DFT results

We ran DFT-r2SCAN on a (101)-oriented K3OBr surface [P4/mbm] (10.6 Å film) and found that its electron affinity is 0.74 eV.

We ran HSEsol on a two-dimensional structure of InClBr2 [C2] (1 layer) and found that its electron affinity is 3.95 eV.

We ran HSE06+D3(BJ) on a two-dimensional structure of V3WSe8 [Cm] (1 layer) (remark: doubtful) and found that its electron affinity is 5.57 eV.

When a two-dimensional structure of Tl2O [R-3m] (4 layers) is calculated with r²SCAN+rVV10, the electron affinity is 3.85 eV.

We ran HISS on the (11-20) surface of RaGaAs [P3m1] (13.1 Å film) and found that its electron affinity is 2.67 eV.

We ran DFT-r2SCAN on a (100)-oriented AuKO2 surface [Cmcm] (4.3 Å film) and found that its electron affinity is 1.67 eV.

When the (110) surface of Pb3Sn2S3Se2 [I4mm] (11.8 Å film) is calculated with optPBE-vdW, the electron affinity is 3.32 eV.

We ran DFT-HSE06 on the (11-20) surface of Mg2CdHgTe4 [P3m1] (6.9 Å film) and found that its electron affinity is 3.38 eV.

We ran DFT-HSE06 on the (100) surface of CdSnWO6 [P42nm] (4.8 Å film) and found that its electron affinity is 4.11 eV.

We ran DFT-r2SCAN on a (11-20)-oriented AuK5P2 surface [R-3m] (13.9 Å film) and found that its electron affinity is 1.98 eV.

We ran DFT-HSE06 on a (001)-oriented wolframite-type WFeO4 surface (4.9 Å film) and found that its electron affinity is 3.74 eV.

We ran DFT-r2SCAN on the (100) surface of Pb4SnTe5 [I4/mmm] (9.1 Å film) and found that its electron affinity is 3.77 eV.

We ran SOGGA on a (11-20)-oriented Ga4NP2Sb surface [P3m1] (7.6 Å film) and found that its electron affinity is 4.09 eV.

We ran DFT-PBEsol on a (010)-oriented KCN6O2 surface [P-1] (12.1 Å film) and found that its electron affinity is 3.47 eV.

When a (100)-oriented Be2RaP2 surface [I4/mmm] (11.3 Å film) is calculated with BEEF-vdW, the electron affinity is 3.59 eV.

When a two-dimensional structure of Sn3S2Se4 is calculated with DFT (LDA), the electron affinity is 5.47 eV.